Simulation summary

Crystal  Space group  Case  Method  Remark  Result  expt.
triclinic F4MnO2V  P1  -  r²SCAN+U  -  formation energy -2.63 eV per atom  -
orthorhombic BrGaTe  Pnnm  -  PBE  -  volume 36.6 Å³ per atom  -
Ca3CdPb2  P-3m1  -  PBE  -  volume 29.6 Å³ per atom  -
RbCaAs  P4/nmm  -  DD-r²SCANH with spin-orbit coupling  -  calculated band gap 2.75 eV  -
tetragonal Cl5CsSr2  P4/mmm  -  HSE06  -  calculated least direct gap 6.29 eV  -
cubic F6GaKRb2  -  -  HSE06  -  volume 17.5 Å³ per atom  -
BeMoO4  P63mc  -  r2SCAN  -  density 2.38 g/cm³; energy above competing phases 11 meV/atom; cohesive energy 5.83 eV/atom  -
CdNi3O6  R3  -  r²SCAN+U  -  largest atomic moment 1.60 μB; magnetisation 0.23 T; lead of parallel spins over the best other order 9 meV per magnetic atom  -
tetragonal CuOSeY  P4mm  -  r²SCAN+rVV10  -  calculated least direct gap 1.06 eV  CuOSeY (tetragonal, P4/nmm): optical gap = 2.58 eV (powder, direct, diffuse reflection)
orthorhombic Co3P  Pnma  -  r2SCAN  -  volume 10.8 Å³ per atom  -
orthorhombic CuPRb2  Cmcm  -  r²SCAN+rVV10  -  volume 28.4 Å³ per atom  -
orthorhombic IrSrZn4  Cmcm  nonmagnetic calculation  r2SCAN  -  calculated band gap 0.00 eV  -
Cs4CoO4  I-42m  -  PBE  -  largest atomic moment 2.75 μB; magnetisation 0.00 T; lead of parallel spins over the best other order -6.2 meV per magnetic atom  -
tetragonal CsMnP  P4/nmm  transition: Néel  r²SCAN linear response, mean field  -  mean-field Néel temperature by linear response 1106 K  -
Sr2MnMoO6  P21/c  -  r²SCAN+U+rVV10  -  formation energy -2.67 eV per atom  -
cubic CuNd2Zn  Pm-3m  -  r2SCAN  4f moments left out; the magnetic order is undecided  largest atomic moment 0.07 μB; magnetisation 0.04 T; size of the spin polarisation at Fermi level 24 %; lead of parallel spins over the best other order 2 meV per magnetic atom  -
Ba4Mg3(CO3)6(C2O4)  P-1  -  PBE0  -  formation energy -2.17 eV per atom  -
monoclinic BBe2F2LiO3  Cc  -  r2SCAN  -  net magnetic moment 0.00 μB per atom  -
tetragonal CuLi3S2  I-42d  -  HSE06  -  volume 14.8 Å³ per atom  -
orthorhombic K2NiP2  Cmcm  -  HSE06 with spin-orbit coupling  -  calculated band gap 1.85 eV  -
cubic CaPt3  Pm-3m  -  r2SCAN  -  net magnetic moment 0.00 μB per atom  -
triclinic CoFeH2O4  P-1  -  r2SCAN  -  density 5.02 g/cm³; energy above competing phases 61 meV/atom; cohesive energy 4.46 eV/atom  -
trigonal AlClGeSr  P3m1  -  HSE06  -  net magnetic moment 0.00 μB per atom  -
monoclinic FeLiO4Ti  Cm  -  r²SCAN+U  -  volume 10.5 Å³ per atom  -